| Compound | Symmetry | Case | Method | Remark | Result |
|---|---|---|---|---|---|
| Tl5Te3 | I4/mcm | neutral Tl vacancy defect (6-fold site), 32-atom cell | r2SCAN | - | mean outward shift of the defect site's first shell of neighbours 0.174 Å; largest shift of a host atom 0.346 Å |
| YCd2BiO6 | R3 | neutral Cd vacancy (site 1 of 2), 40-atom cell | r2SCAN | - | mean outward shift of the defect site's first shell of neighbours 0.164 Å; largest shift of a host atom 0.186 Å |
| Sr4Au3Bi | I4/mmm | neutral Sr vacancy defect, 32-atom cell | r2SCAN | doubtful: the result may have an error that comes from the set-up or the analysis | mean outward shift of the defect site's first shell of neighbours 0.058 Å |
| W7MoN8 | P2 | neutral W vacancy defect (site 4 of 4), 32-atom cell | r2SCAN | - | mean outward shift of the defect site's first shell of neighbours 0.064 Å; largest shift of a host atom 0.120 Å |